{"compound": "CSi₇", "space_group": "Amm2", "method": "GGA-PBEsol", "density [g/cm³]": 2.502, "mean distance to the nearest neighbour [Å]": 2.138, "lattice constant a [Å]": 3.630, "lattice constant b [Å]": 7.359, "lattice constant c [Å]": 10.36, "mean distance from the C site to its 4 nearest neighbours [Å]": 2.048}
{"compound": "CdZnS₂", "space_group": "Cm", "method": "GGA-PBEsol", "volume [Å³ per atom]": 21.7}